Simulation summary

Mo4V5 (space group I4/mmm, #139), neutral molybdenum-on-vanadium antisite defect (next to 4 Mo and 4 V), 27-atom supercell | DFT (r2SCAN) | average outward breathing displacement of the defect's nearest neighbours 0.010 angstrom | maximum host-atom displacement Δr_max 0.025 angstrom
TaRuFeAl (space group F-43m), (110) surface, 4.2 Å film | DFT (r2SCAN) | vacuum work function 4.5 eV
Nb3TaC2 (space group Pmn2_1, #31) | vdW-DF2 (remark: doubtful: it includes the strain energy of another functional's geometry) | heat of formation -0.5 eV/atom
HfNb2TiO8 (space group Cmm2) | hybrid DFT (HSE06) | theoretical energy band gap 0.0 eV